Computed values

MgO (Fm-3m), Cd on Mg's site, in its lowest form at each charge | DD-r2SCAN (remark: the supercell may bias an open shell's anisotropy; not checked against measurements) | slope of the formation energy with tensile biaxial strain in the (001) plane (charge +1, Fermi level at the valence band top, minimum over orientations): -153 meV/% | slope of the formation energy with tensile biaxial strain in the (001) plane (charge +1, Fermi level at the valence band top, maximum over orientations): -77 meV/% | slope of the formation energy with tensile strain under uniaxial stress along [110] (charge +1, Fermi level at the valence band top, minimum over orientations): -72 meV/% | slope of the formation energy with tensile strain under uniaxial stress along [110] (charge +1, Fermi level at the valence band top, maximum over orientations): -36 meV/%
HfO2 (Pca21), Si on Hf's site next to interstitial O, in its lowest form at each charge | DD-r2SCAN (remark: the supercell may bias an open shell's anisotropy; not checked against measurements) | slope of the formation energy with tensile biaxial strain in the (001) plane (charge +1, Fermi level at the valence band top): -202 meV/% | slope of the formation energy with tensile strain under uniaxial stress along [100] (charge +1, Fermi level at the valence band top): -107 meV/%
α-alumina, Cr-on-Al substitution, ground-state configuration in each charge state | r2SCAN meta-GGA (remark: the supercell may bias an open shell's anisotropy; not checked against measurements) | slope of the formation energy with tensile biaxial strain in the (001) plane (charge -1, Fermi level at the valence band top): -293 meV/% | slope of the formation energy with tensile strain under uniaxial stress along [100] (charge -1, Fermi level at the valence band top, minimum over orientations): -128 meV/% | slope of the formation energy with tensile strain under uniaxial stress along [100] (charge -1, Fermi level at the valence band top, maximum over orientations): -80 meV/%
rutile GeO2 (P42/mnm), Ag on Ge's site, in its lowest form at each charge | r2SCAN meta-GGA (remark: the supercell may bias an open shell's anisotropy; not checked against measurements) | slope of the formation energy with tensile biaxial strain in the (001) plane (charge 0): -167 meV/% | slope of the formation energy with tensile strain under uniaxial stress along [100] (charge 0): -44 meV/%
monoclinic ZrO2 (P21/c), interstitial F next to interstitial H, in its lowest form at each charge | HSE06 hybrid DFT (remark: the supercell may bias an open shell's anisotropy; not checked against measurements) | slope of the formation energy with tensile biaxial strain in the (001) plane (charge +1, Fermi level at the valence band top): -43 meV/% | slope of the formation energy with tensile strain under uniaxial stress along [100] (charge +1, Fermi level at the valence band top): 43 meV/%
β-silicon nitride (P6₃/m, No. 176), Si-on-N antisite complexed with a B-on-Si substitution, ground-state configuration in each charge state | r2SCAN meta-GGA (remark: the supercell may bias an open shell's anisotropy; not checked against measurements) | slope of the formation energy with tensile biaxial strain in the (001) plane (charge +1, Fermi level at the valence band top): -446 meV/% | slope of the formation energy with tensile strain under uniaxial stress along [100] (charge +1, Fermi level at the valence band top, minimum over orientations): -146 meV/% | slope of the formation energy with tensile strain under uniaxial stress along [100] (charge +1, Fermi level at the valence band top, maximum over orientations): -103 meV/%
bixbyite indium oxide (Ia-3, No. 206), O vacancy complexed with a Si-on-In substitution, ground-state configuration in each charge state | HSE06 hybrid DFT (remark: not checked against measurements) | slope of the formation energy with tensile biaxial strain in the (001) plane (charge +3, Fermi level at the valence band top, minimum over orientations): -1 meV/% | slope of the formation energy with tensile biaxial strain in the (001) plane (charge +3, Fermi level at the valence band top, maximum over orientations): 61 meV/% | slope of the formation energy with tensile strain under uniaxial stress along [110] (charge +3, Fermi level at the valence band top, minimum over orientations): -58 meV/% | slope of the formation energy with tensile strain under uniaxial stress along [110] (charge +3, Fermi level at the valence band top, maximum over orientations): 87 meV/%
IGZO (InGaZnO₄) (P2/m, No. 10), In vacancy complexed with a Sn-on-In substitution, chemically ordered cations, lowest-energy relaxed structure in each charge state | HSEsol (remark: the supercell may bias an open shell's anisotropy; not checked against measurements) | slope of the formation energy with tensile biaxial strain in the (001) plane (charge -1, Fermi level at the valence band top): 54 meV/% | slope of the formation energy with tensile strain under uniaxial stress along [100] (charge -1, Fermi level at the valence band top): 24 meV/%
quartz (silica) (P3₂21, No. 154), F at an interstitial site complexed with a B-on-Si substitution, ground-state configuration in each charge state | r2SCAN meta-GGA (remark: the supercell may bias an open shell's anisotropy; not checked against measurements) | slope of the formation energy with tensile biaxial strain in the (001) plane (charge -1, Fermi level at the valence band top): -20 meV/% | slope of the formation energy with tensile strain under uniaxial stress along [100] (charge -1, Fermi level at the valence band top, minimum over orientations): -32 meV/% | slope of the formation energy with tensile strain under uniaxial stress along [100] (charge -1, Fermi level at the valence band top, maximum over orientations): 12 meV/%
ordered Hf₀.₅Zr₀.₅O₂ (Pc, No. 7), F-on-O substitution complexed with a C-on-O substitution, alloy with ordered site occupancies, energetically preferred defect structure taken separately for each charge | HSE06 hybrid DFT (remark: the supercell may bias an open shell's anisotropy; not checked against measurements) | slope of the formation energy with tensile biaxial strain in the (001) plane (charge -2, Fermi level at the valence band top): -124 meV/% | slope of the formation energy with tensile strain under uniaxial stress along [100] (charge -2, Fermi level at the valence band top): 30 meV/%